{"formula": "4H-SiC", "sg": "P63mc", "case": "Os on Si's site, on the quasi-cubic site of Si, net spin 2 μB at charge +2 and 1 μB at charge +1", "xc": "hybrid DFT (HSE06)", "remark": "such values missed their lab check", "emission FWHM at 0 K for electron capture in charge state +2 [eV]": 0.35}
{"formula": "the gas-phase reaction Sc(SiH3)Cl2 → ScCl2 + SiH3", "xc": "ωB97M(2)//PBE0-D3(BJ)", "remark": "not checked against measurements", "bond-breaking enthalpy at 298 K [kJ mol⁻¹]": 225.5}
{"formula": "rupture of the Si–Si bond in SiH(SiH3)2-SiH3 (a cluster representing silicon) by hydrolysis in aqueous medium with NH3 as promoter", "case": "3 additional explicit H₂O, etchant at 1 mol L⁻¹, associative reaction path", "xc": "ωB97M-V/SMD//B3LYP-D4", "remark": "this method missed its lab check; the change with temperature is unreliable", "effective activation Gibbs energy at 80 °C (maximum rise above the lowest preceding minimum, reactants included) [kJ mol⁻¹]": 112.3, "decadic logarithm of the Eyring–Polanyi rate per bond in s⁻¹ at 80 °C with etchant at 1 mol dm⁻³": -3.7}
{"formula": "freestanding monolayer 2H-WS2 with NH at the S site", "xc": "rev-vdW-DF2", "most stable charge state for EF at midgap [e]": 0.00}
{"formula": "scandium trialuminide", "sg": "Pm-3m", "case": "0.2 at% Al above stoichiometry", "xc": "PBEsol + dilute-defect thermodynamics", "remark": "the same calculation in r2SCAN missed its lab check on diffusion in compounds; a lower path may exist", "Q_eff (E_f + Em) for diffusion via Sc vacancies at 300 °C [eV]": 3.54, "effective diffusion activation energy at 300 °C, divacancy mechanism, including formation and migration terms [eV]": 3.55}
{"formula": "Ge-Sn bond breaking by F⁻(aq) in GeSn modeled as a GeF3-SnH3 cluster", "case": "associative alternative to the lowest reaction path identified, at 1 M etchant with 3 more explicit waters", "xc": "PBE0-D3(BJ)/SMD//B3LYP-D4", "remark": "this method missed its lab check; rough, as a constrained structure stands in for a saddle", "effective activation Gibbs energy at 25 °C (maximum rise above the lowest preceding minimum, reactants included) [kJ mol⁻¹]": 115.5}
{"formula": "Sc at the Al(111)/TiN(111) coincidence interface with Ti-terminated TiN", "case": "preferred site, area per solute 0.90 nm², surface cell ratio 13:12, relative rotation 16.1°, residual TiN strain -1.7% / -1.7%", "xc": "DFT (r2SCAN)", "remark": "an idealized interface, with no sites tried inside the TiN", "nearest Al neighbor distance of the Sc solute [angstrom]": 2.80, "net atomic charge of the Sc solute (Bader) [e]": 1.25, "μ_Hirshfeld(Sc solute) [μ_B]": 0.00, "Voronoi volume of the Sc solute [Å3]": 17.0}
{"formula": "gas-phase reaction BH2Me → BH2 + Me", "xc": "a collision-limit estimate on ωB97M-V//PBE0-D3(BJ)", "remark": "not checked against measurements", "log10 k∞ (s⁻¹), upper bound, 200 °C": -32.1, "log10 k∞ (s⁻¹), upper bound, 300 °C": -23.4, "log10 k∞ (s⁻¹), upper bound, 400 °C": -17.3}
{"formula": "amorphous InGaZnO4 of low density (5.24 g/cm³)", "case": "24 Ga atoms, defect-free, quenched sample 1", "xc": "LAK on r2SCAN geometries", "remark": "such values missed their lab check; a learned potential made the glass", "absolute gallium-71 quadrupolar coupling C_Q averaged over all gallium atoms [MHz]": 16.2, "mean absolute ⁷¹Ga C_Q of the 20 GaO4 sites [MHz]": 16.3, "mean absolute ⁷¹Ga C_Q of the 4 GaO5 sites [MHz]": 15.5}
{"formula": "gas-phase dissociative ionization e⁻ + c-C4F7 → C4F6⁺ (SMILES FC1(F)[C]C(F)(F)C1(F)F) (rearranged) + F + 2 e⁻", "case": "parent molecule: heptafluorocyclobutyl radical", "xc": "r2SCAN-D4//ωB97X-D3(BJ)", "remark": "not checked against measurements", "thermochemical threshold at 0 K [eV]": 11.86}
{"formula": "amorphous In-Ga-Zn-O (In:Ga:Zn = 4:2:3)", "case": "O atom (bonded to 2 In and 1 Ga; 2.87 Å from the defect) at interstitial H (charge +1; as a hydroxyl; nearest metals Zn at 2.3 Å, Zn at 2.4 Å, Zn at 2.8 Å, In at 2.9 Å and Zn at 2.9 Å)", "xc": "DFT (r2SCAN)", "remark": "not checked against measurements; a learned potential made the glass; without the cell's charged background, about 0.2 eV higher per unit of positive charge; with the core hole its sign may differ", "initial-state chemical shift of the O 1s binding energy from its mean in the defect-free film [eV]": -0.11, "O 1s BE shift (initial state only, same atom, defective minus pristine) [eV]": 0.10}
{"formula": "anion-substituted WZ GaN ([As] = 8.33% of anions)", "case": "Ga48N44As4 supercell, zero stress", "xc": "DFT-PBEsol", "remark": "the same calculation in r2SCAN+rVV10 missed its lab check", "ε∞ perpendicular to c": 6.62, "ε∞,∥": 7.04}
{"formula": "a-Al2O3 (7.2 OH/nm²)", "case": "Si atom (bonded to 2 H and 2 N) of intact adsorbed SiH2(NMe2)2, surface concentration Γ = 0.90 nm⁻²", "xc": "HSE06 ΔSCF on r2SCAN+rVV10 geometries", "remark": "not checked against measurements; one small patch, and a learned potential made the glass; the surface is metastable, as it has a lower form", "core-level Si 2p3/2 binding-energy shift (relative to Si bonded to 2 H and 2 N in gaseous SiH2(NMe2)2) [eV]": 0.47}
{"formula": "gas-phase dissociative electron attachment e⁻ + Mo(iPrCp)2H2 → Mo(iPrCp)2H + H⁻", "xc": "PBE0-D3(BJ)//ωB97X-D3(BJ)", "remark": "not checked against measurements", "thermochemical threshold at 0 K [eV]": 2.12}
{"formula": "SiH3Cl adsorbed on bare NiAl(110)", "case": "coverage 1.08 per nm², intact", "xc": "vdW-DF2", "remark": "partly dissociated, with a bond stretched by over 18%; at best metastable, as a reacted form is lower in r2SCAN+rVV10", "minimum Si-Ni distance between adsorbate Si and surface Ni [angstrom]": 2.37}
{"formula": "gas-phase reaction Ru(chd)(CO)2 + C6H5OH → RuH(OC6H5)(chd)(CO)2", "case": "second reactant: a molecular model of a phenolic hydroxyl; surface modeled: an oxidised carbon mask, or a resist; chd: 1,3-cyclohexadiene", "xc": "ωB97X-D3(BJ)", "molar activation entropy from infinitely separated reactants along the singlet reaction path at 1 bar and 298 K [J/(mol K)]": -190.3, "change in zero-point energy on going from the free reactants to the singlet transition state [kJ mol⁻¹]": -9.3}